{"formula": "SiO2(101) (α-cristobalite, OCH3 coverage 4.9 nm⁻²)", "case": "aniline adsorbed, 1.63 nm² cell", "xc": "HSE06-D3(BJ)//r2SCAN+rVV10", "remark": "not checked against measurements", "non-dissociative adsorption energy (negative if bound) [eV]": -0.65}
{"formula": "V_O in a Ti3AlC(001)/a-HfO2/Ti3AlC(001) stack", "case": "7.4 Å from the electrode's outer plane at interface 2, in the amorphous HfO2, at a site bonded to 3 Hf, 7.2×10¹³ per cm²", "xc": "LAK", "remark": "one site in one model; not checked against measurements", "defect formation energy at the electrode Fermi level, referenced to O2 molecules [eV]": 6.22, "energy to transfer this site's O into an inner interstitial site of the electrode (negative if energetically favourable) [eV]": 2.16, "oxygen scavenging energy of this site, with the O filling an existing C vacancy of the electrode (negative = favorable) [eV]": 0.77, "segregation energy of this site's O to the nearer interface (negative = segregation favored) [eV]": 0.77}
{"formula": "non-crystalline HfO2 with 6.7 surface OH groups per square nanometer", "case": "reaction [C6H6N]* + HfI4 → I* + [C6H6N]HfI3 at a full inhibitor layer of aniline (bound by aniline + OH* → C6H6N* + H2O; 4.2 per nm²), less one molecule per cell,, 1.19 nm² cell", "xc": "rev-vdW-DF2//r2SCAN+rVV10", "remark": "not checked against measurements; one patch of a glass that a learned potential made", "reaction energy between isolated reactants and isolated products [eV]": 0.14}
{"formula": "dissociation of adsorbed MoOCl2 into adsorbed MoCl2 and O on Mo(111)", "xc": "r2SCAN+rVV10//rev-vdW-DF2", "remark": "this method puts whole depositions too far uphill", "energy change of the surface reaction, each species adsorbed on its own [eV]": 0.04}